DFT results

Task: estimate the r2SCAN meta-GGA result for a Zn atom (with a share of the trapped electrons; neighbours O at 1.95, 1.95 and 2.25 Å; nearest metal Zn at 2.35 Å; 2.14 Å from the defect) at an O vacancy holding one H (charge -1; as H on metal; the missing O was bonded to 1 In and 3 Zn; nearest metals Zn at 1.9 Å, Zn at 2.0 Å, Zn at 2.1 Å, In at 2.6 Å and Zn at 3.1 Å) in amorphous In-Zn oxide (In:Zn = 1:5) (remark: not checked against measurements; a learned potential made the glass; metals trap two of the electrons, and in HSE06 such forms are almost never as stable as charge +1; without the cell's charged background, about 0.2 eV higher per unit of positive charge; with the core hole its sign may differ).
Answer: initial-state ΔBE(Zn 1s) vs. the Zn mean in the defect-free film 1.02 eV and Zn 1s BE shift (initial state only, same atom, defective minus pristine) 1.14 eV

Task: estimate the r2SCAN meta-GGA result for a Zn atom (bonded to 4 O; 3.47 Å from the defect) at an O vacancy holding two H (charge 0; as two H on metals; the missing O was bonded to 1 Ga and 3 Zn; nearest metals Ga at 1.8 Å, Zn at 2.0 Å, Zn at 2.7 Å, Zn at 2.8 Å and Zn at 3.1 Å) in amorphous gallium zinc oxide with an atomic Ga:Zn ratio of 1:5 (remark: not checked against measurements; a learned potential made the glass; with the core hole its sign may differ).
Answer: initial-state ΔBE(Zn 1s) vs. the Zn mean in the defect-free film 0.03 eV and Zn 1s BE shift (initial state only, same atom, defective minus pristine) -0.15 eV

Q: What does r2SCAN meta-GGA give for a Zn atom (bonded to 5 O; to 4 O without the defect; 3.91 Å from the defect) at an O vacancy (charge +2; the missing O was bonded to 2 Ga and 2 Zn; nearest metals Ga at 2.1 Å, Zn at 2.2 Å, Zn at 2.5 Å, Ga at 2.6 Å and Ga at 3.4 Å) in non-crystalline In–Ga–Zn oxide with [In]:[Ga]:[Zn] = 1:2:1 (remark: not checked against measurements; a learned potential made the glass; without the cell's charged background, about 0.2 eV higher per unit of positive charge; with the core hole its sign may differ)?
A: The initial-state ΔBE(Zn 1s) vs. the Zn mean in the defect-free film is 0.39 eV and the Zn 1s BE shift (initial state only, same atom, defective minus pristine) is 0.26 eV.

Task: estimate the r2SCAN meta-GGA result for a Zn atom (bonded to 4 O; 3.96 Å from the defect) at an O vacancy (charge 0; the missing O was bonded to 1 Ga and 3 Zn; nearest metals Zn at 1.4 Å, Ga at 1.7 Å, Zn at 2.5 Å, Zn at 2.7 Å and Zn at 2.8 Å) in amorphous Ga-Zn oxide (Ga:Zn = 1:2) (remark: not checked against measurements; a learned potential made the glass; with the core hole its sign may differ).
Answer: initial-state ΔBE(Zn 1s) vs. the Zn mean in the defect-free film -0.15 eV and Zn 1s BE shift (initial state only, same atom, defective minus pristine) -0.06 eV